An atomically thin sheet of NiO (uniaxial strain εyy = -0.8%, y in-plane and ⊥ shortest lattice vector) was studied in rigid-ion Morse (force field), where its E_strained − E_unstrained equals 0.971 meV/atom and its in-plane uniaxial stress (+ tensile, − compressive) equals -0.973 N/m.

HfSnSi₂O₈ (I4̄m2, no. 119) ((001) plane strained biaxially by -3.6%, remaining dimensions unchanged) was studied in PBEsol, where its E_strained − E_unstrained equals 46.43 meV/atom and its mean in-plane normal stress in the tension-positive convention equals -21.08 GPa.

Within PBEsol, bronze-phase TiO₂ (+1.6% (001) biaxial strain) is found to have an E_strained − E_unstrained of 6.507 meV/atom and a mean in-plane normal stress in the tension-positive convention of 5.480 GPa.

Within CHGNet 0.3.0 (machine-learned potential), K₂BaSi₄ (Ima2, no. 46) (+0.75% (001) biaxial strain) (remark: doubtful: it relaxed to a cell whose proportions differ from the given one's by over 8%) is found to have an E_strained − E_unstrained of 0.292 meV/atom and a mean in-plane normal stress in the tension-positive convention of 0.192 GPa.

Within PET-OMat-S (machine-learned potential), LaYRu6Si4 (Pmmm) (-2% biaxial strain in the (010) plane) is found to have an E_strained − E_unstrained of 11.65 meV/atom and a mean in-plane normal stress in the tension-positive convention of -5.945 GPa.

CaPbHfTiO₆ (I4̄, no. 82) (+1% (110) biaxial strain) was studied in PET-MAD-S 1.6+D3(BJ) (machine-learned potential), where its E_strained − E_unstrained equals 2.332 meV/atom and its mean in-plane normal stress in the tension-positive convention equals 2.803 GPa.

Within MEAM (force field), MnFeNi6 (P4/mmm) (+1% biaxial strain in the (100) plane) is found to have an E_strained − E_unstrained of 1.654 meV/atom and a mean in-plane normal stress in the tension-positive convention of 2.321 GPa.

Within EAM (force field), fcc Cu (uniaxially strained by +2.4% along [111]) is found to have an E_strained − E_unstrained of 3.981 meV/atom and a uniaxial normal stress (compression negative) of 4.476 GPa.

Within EAM (force field), PtAgCuAl (Pmmm, no. 47) (uniaxially strained by +0.8% along [010]) (remark: doubtful: it relaxed to a cell whose proportions differ from the given one's by over 8%) is found to have an E_strained − E_unstrained of 0.277 meV/atom and a uniaxial normal stress (compression negative) of 0.763 GPa.

Within MACE-MPA-0 (machine-learned potential), SiO₂ (C2/c, no. 15) (+1.6% (010) biaxial strain) is found to have an E_strained − E_unstrained of 2.196 meV/atom and a mean in-plane normal stress in the tension-positive convention of 1.295 GPa.

ZrMnAuIn (P4mm) (+1% biaxial strain in the (110) plane) was studied in PBE (remark: doubtful), where its E_strained − E_unstrained equals 1.767 meV/atom.

Au (Fm-3m) (+0.8% uniaxial strain along [001]) was studied in PET-OMat-S (machine-learned potential), where its E_strained − E_unstrained equals 0.026 meV/atom and its uniaxial normal stress (compression negative) equals 0.065 GPa.

An atomically thin sheet of MoReSe₃S (uniaxial Δa/a0 = -1.2%, with a the shortest lattice vector) was studied in PET-MAD-S 1.6 (machine-learned potential), where its E_strained − E_unstrained equals 0.147 meV/atom and its in-plane uniaxial stress (+ tensile, − compressive) equals -0.301 N/m.

Within GFN1-xTB (tight binding), Ga₇P₆As (R3m, no. 160) (strained +2.25% in shear between [0001] and [11̄00]) is found to have an E_strained − E_unstrained of 1.223 meV/atom and a shear stress of 0.774 GPa.

KNbO₃ (Pm3̄m, no. 221) (-2.4% [111] uniaxial strain, lateral dimensions fixed) was studied in rev-vdW-DF2, where its E_strained − E_unstrained equals 7.412 meV/atom and its uniaxial normal stress (compression negative) equals -7.734 GPa.

Within PET-MAD-S 1.6 (machine-learned potential), Ta₃NbO₁₀ (Pm, no. 6) (-1.6% (001) biaxial strain) is found to have an E_strained − E_unstrained of 6.992 meV/atom and a mean in-plane normal stress in the tension-positive convention of -5.651 GPa.

Within PBE, Mg₂PbSn₂S₅ (I4/mmm, no. 139) (+1% (001) biaxial strain) is found to have an E_strained − E_unstrained of 1.705 meV/atom and a mean in-plane normal stress in the tension-positive convention of 1.218 GPa.

MgZnSn2O6 (R3) (+3.6% biaxial strain in the (0001) plane) was studied in SevenNet-0 (machine-learned potential), where its E_strained − E_unstrained equals 27.47 meV/atom and its mean in-plane normal stress in the tension-positive convention equals 10.10 GPa.

ZrTe₅ (Cmcm, no. 63) (+3% [100] uniaxial strain, lateral dimensions fixed) was studied in PET-OMat-S+D3(BJ) (machine-learned potential), where its E_strained − E_unstrained equals 5.504 meV/atom and its uniaxial normal stress (compression negative) equals 1.901 GPa.

Within GFN1-xTB (tight binding), 2H-WSe₂ (P6₃/mmc, no. 194) (-2.25% (0001) biaxial strain) is found to have an E_strained − E_unstrained of 12.60 meV/atom and a mean in-plane normal stress in the tension-positive convention of -4.950 GPa.

Ga2AlP3 (P3m1) (-1% uniaxial strain along [0001]) was studied in GFN1-xTB (tight binding), where its E_strained − E_unstrained equals 0.790 meV/atom and its uniaxial normal stress (compression negative) equals -1.173 GPa.

BaSrZr₂O₆ (Amm2, no. 38) (uniaxially strained by +1.2% along [001]) was studied in r2SCAN, where its E_strained − E_unstrained equals 1.364 meV/atom and its uniaxial normal stress (compression negative) equals 2.482 GPa.

Al₄As₃PO₁₆ (I4̄, no. 82) (uniaxially strained by -3% along [001]) was studied in PBE, where its E_strained − E_unstrained equals 1.938 meV/atom and its uniaxial normal stress (compression negative) equals -1.116 GPa.

CoNiB₂ (Amm2, no. 38) (+1.5% (001) biaxial strain) was studied in PET-MAD-S 1.6 (machine-learned potential), where its E_strained − E_unstrained equals 4.555 meV/atom and its mean in-plane normal stress in the tension-positive convention equals 6.104 GPa.

Within rev-vdW-DF2, GeBiSbTe₄ (R3m, no. 160) (uniaxially strained by +1.2% along [11̄00]) is found to have an E_strained − E_unstrained of 0.687 meV/atom and a uniaxial normal stress (compression negative) of 0.604 GPa.

Pt2Ni2GeSi3 (Pm) (+2% uniaxial strain along [100], other dimensions held) was studied in PET-OMat-S (machine-learned potential), where its E_strained − E_unstrained equals 3.825 meV/atom and its uniaxial normal stress (compression negative) equals 4.334 GPa.

body-centered cubic W (-1% (110) biaxial strain) was studied in SevenNet-l3i5 (machine-learned potential), where its E_strained − E_unstrained equals 4.041 meV/atom and its mean in-plane normal stress in the tension-positive convention equals -4.044 GPa.

Within rigid-ion Morse (force field), orthorhombic BaTiO₃ (+3% (001) biaxial strain) (remark: doubtful) is found to have an E_strained − E_unstrained of 23.42 meV/atom and a mean in-plane normal stress in the tension-positive convention of 9.301 GPa.

LuNiFeO₄ (R3m, no. 160) (-2% (0001) biaxial strain) was studied in PET-OMat-S (machine-learned potential), where its E_strained − E_unstrained equals 8.256 meV/atom and its mean in-plane normal stress in the tension-positive convention equals -5.562 GPa.

WMoS₂Se₂ (P3m1, no. 156) (-3% (0001) biaxial strain) was studied in PBE+D3(BJ), where its E_strained − E_unstrained equals 28.64 meV/atom and its mean in-plane normal stress in the tension-positive convention equals -8.714 GPa.

Within PET-OMat-S (machine-learned potential), GeSiO₄ (C2, no. 5) (uniaxially strained by -0.5% along [001]) is found to have an E_strained − E_unstrained of 0.096 meV/atom and a uniaxial normal stress (compression negative) of -0.387 GPa.

Within PET-OMat-S (machine-learned potential), TaAl (P4/mmm, no. 123) (uniaxially strained by +2% along [001]) is found to have an E_strained − E_unstrained of 4.131 meV/atom and a uniaxial normal stress (compression negative) of 3.996 GPa.